HSE06 predicts that the Be_Al-Be_Al associate in w-AlN (charge -1, spin 1/2, about Cs symmetry, nucleus: N with 1 Be at 1.73 Å and 3 Al at 1.88 to 1.90 Å, 3.29 Å from the atom with the most spin, mean of 2 alike) has a ¹⁴N HFC principal value Aii (lowest in magnitude) of 1.00 MHz, a ¹⁴N A-tensor eigenvalue of intermediate magnitude of 1.02 MHz, a ¹⁴N HFC tensor principal value of greatest magnitude of 4.30 MHz and a core contribution to A_iso(¹⁴N) of -0.96 MHz.